First-principles data

DD-PBE0 run on oxygen vacancy (V_O) in low-density amorphous InGaZnO₄ (ρ = 5.53 g/cm³), 168-atom sample no. 1, Fermi level at the conduction band minimum, against ½O2 (remark: a learned potential made the glass; not checked against measurements) finished: min. E_f over sites (charge state +2) = 3.40 eV, min. E_f over sites (charge state 0) = 2.64 eV